Simulation summary

At the r2SCAN molecular dynamics level, one impact of a neutral 25 eV Ar atom on reconstructed F-terminated a-Al$_{2}$O$_{3}$ surface (incidence along the surface normal, impact parameter 1.32 Å with respect to F at height 0.7 Å and 1.45 Å with respect to Al at depth 0.5 Å, surface temperature 0 K, depth counted downward from the top host atom) (remark: one trajectory, not a mean; a learned potential made the glass) shows a distance from the projectile to its nearest atom (at 1.2 fs) of 3.22 Å, a distance from the projectile to its nearest atom (at 7.1 fs) of 2.64 Å, a distance from the projectile to its nearest atom (at 13 fs) of 2.13 Å, a distance from the projectile to its nearest atom (at 19 fs) of 1.81 Å, a distance from the projectile to its nearest atom (at 25.5 fs) of 1.95 Å and a distance from the projectile to its nearest atom (at 32.5 fs) of 1.94 Å.
According to r2SCAN molecular dynamics, one impact of a neutral 25 eV Ar atom on Si(110), with one H on each top Si atom (incident along the normal, aimed at a point 0.1 Å from the highest Si atom, on a line that passes 0.91 Å from H 1.2 Å above the top and 0.10 Å from Si at the top, slab at 0 K, depths below the host's highest atom, negative above it) (remark: one trajectory, not a mean) has a distance from the projectile to its nearest atom (at 58.4 fs) of 2.52 Å, a distance from the projectile to its nearest atom (at 92 fs) of 3.01 Å, a distance from the projectile to its nearest atom (at 153.1 fs) of 2.52 Å, a distance from the projectile to its nearest atom (at 189.8 fs) of 2.51 Å, a distance from the projectile to its nearest atom (at 227.1 fs) of 2.59 Å and a distance from the projectile to its nearest atom (at 292.1 fs) of 3.10 Å.
At the r2SCAN molecular dynamics level, one impact of a neutral 25 eV Xe atom on Mo(110) without adsorbates (θ = 0° from the surface normal, impact parameter b = 0.87 Å (Mo, top layer) and 0.84 Å (Mo, depth 2.1 Å), T$_{slab}$ = 0 K, depth = 0 at the topmost host atom, negative above) (remark: one trajectory, not a mean) shows a distance from the projectile to its nearest atom (at 1.3 fs) of 4.60 Å, a distance from the projectile to its nearest atom (at 11.6 fs) of 3.99 Å, a distance from the projectile to its nearest atom (at 22.3 fs) of 3.36 Å, a distance from the projectile to its nearest atom (at 33 fs) of 2.74 Å, a distance from the projectile to its nearest atom (at 44 fs) of 2.15 Å and a distance from the projectile to its nearest atom (at 54.6 fs) of 1.92 Å.